Simulation summary

MnSb (11-20) (P6_3/mmc), film thickness 4.0 Å by SevenNet-0 (machine-learned potential) → surface energy σ 0.67 J m-2
In2AlSb2As (010) (Imm2), film thickness 19.9 Å by MACE-MPA-0 (machine-learned potential) → surface energy σ 0.39 J m-2
BeSnAs2 (11-20) (R3m), film thickness 3.9 Å by DFT (PBE) (remark: doubtful: it includes the strain energy of another functional's geometry) → surface energy σ 0.53 J m-2
Ca2N (11-20) (R-3m), film thickness 5.4 Å by DFT (PBE) → surface energy σ 0.87 J m-2
CdHgS2 (11-20) (R3m), film thickness 4.1 Å by DFT (PBEsol) → surface energy σ 0.28 J m-2
wurtzite AlSb (P63mc), (11-20) surface, 8.8 Å film by DFT (PBE) → surface energy σ 0.48 J m-2
NaBiS2 (11-20) (R-3m), film thickness 8.1 Å by revPBE (remark: doubtful: it includes the strain energy of another functional's geometry) → surface energy σ 0.28 J m-2
GeSnC2 (11-20) (R3m), film thickness 5.1 Å by DFT (PBE) → surface energy σ 0.67 J m-2
Li2AgCl3 (Immm), (010) surface, 5.2 Å film by DFT (PBE) (remark: doubtful: it includes the strain energy of another functional's geometry) → surface energy σ 0.14 J m-2
tetragonal GeO2 (110), film thickness 15.6 Å by PET-MAD-S 1.6 (machine-learned potential) → surface energy σ 1.17 J m-2
IrO2 (001) (P4_2/mnm), film thickness 6.3 Å by DFT (PBE) (remark: doubtful: it includes the strain energy of another functional's geometry) → surface energy σ 2.29 J m-2
SiC (11-20) (P6_3/mmc), film thickness 7.1 Å by revPBE (remark: doubtful: it includes the strain energy of another functional's geometry) → surface energy σ 2.81 J m-2; vs experiment: SiC (phase not stated): mean surface energy = 2.8 J/m² (ceramic)
Sc4YN5 (100) (C2/m), film thickness 14.1 Å by DFT (PBE) → surface energy σ 2.78 J m-2
Cu2PdSn (010) (P2_1/m), film thickness 4.4 Å by DFT (r2SCAN) → surface energy σ 1.02 J m-2
C54 TiGe2 (Fddd), (010) surface, 6.4 Å film by vdW-DF2 (remark: doubtful: it includes the strain energy of another functional's geometry) → surface energy σ 0.66 J m-2
PtBi2 (10-10) (P31m), film thickness 5.8 Å by DFT (PBE) → surface energy σ 0.63 J m-2
HfNbN2 (11-20) (P-6m2), film thickness 6.1 Å by PET-OMAD-S (machine-learned potential) → surface energy σ 2.44 J m-2
Ta2VCN2 (010) (Amm2), film thickness 17.8 Å by DFT-LDA → surface energy σ 3.93 J m-2
HfSnS4 (Imma), (110) surface, 5.1 Å film by PET-MAD-S 1.6 (machine-learned potential) → surface energy σ 0.48 J m-2
Ag2InAlSe4 (100) (I-4), film thickness 9.0 Å by DFT (PBEsol) → surface energy σ 0.61 J m-2
WSiC2 (R3m), (11-20) surface, 6.2 Å film by DFT (PBEsol) (remark: doubtful: it includes the strain energy of another functional's geometry) → surface energy σ 2.21 J m-2
MgNiO2 (R-3m), (11-20) surface, 6.0 Å film by DFT (PBE) → surface energy σ 1.82 J m-2
B2 WMo (Pm-3m), (110) surface, 9.0 Å film by DFT (PBE) → surface energy σ 3.06 J m-2
PtNiGeSi (P21/m), (010) surface, 5.3 Å film by DFT (PBEsol) (remark: doubtful: the cell's symmetry or starting geometry may have kept it from a lower structure) → surface energy σ 1.67 J m-2